According to r2SCAN+rVV10, CsTlPbBr6 in P312 has an occupation n_5p per Cs atom of 6.0, a normalized first moment of the occupied Cs 5p projected density of states about the VBM of -6.75 eV, an occupation n_6s per Tl atom of 1.1, a normalized first moment of the occupied Tl 6s projected density of states about the VBM of -5.71 eV, an occupation n_6p per Tl atom of 1.4 and an occupation n_6s per Pb atom of 2.0.

At the r2SCAN+rVV10 level, SeTe3 in Im-3m, no. 229 shows a plasma energy of 10.22 eV, a √⟨v_F²⟩ of 14.7 ×10⁵ m/s and a product of resistivity and mean free path of 7.03 ×10⁻¹⁶ Ω m².